DFT results

I4/mcm KN3(112) on Pnma GeS(100)
functional: r2SCAN+rVV10 with HSE06 band edges
VBM of the film relative to the substrate: -0.97 eV
CBM of the film relative to the substrate: 2.86 eV

Pbam PbZrO3(001) on P4/nmm BaHfN2(001)
functional: r2SCAN+rVV10 with HSE06 band edges
VBM of the film relative to the substrate: -1.07 eV
CBM of the film relative to the substrate: 0.32 eV

XeF3(010)/hexagonal CdS(10-10) heterojunction
functional: r2SCAN+rVV10 with HSE06 band edges
VBM of the film relative to the substrate: -2.68 eV
CBM of the film relative to the substrate: -0.64 eV

Ba4Sb2O(001)/Sr2Ge(001) heterojunction
functional: r2SCAN+rVV10 with HSE06 band edges
VBM of the film relative to the substrate: -0.61 eV
CBM of the film relative to the substrate: -0.44 eV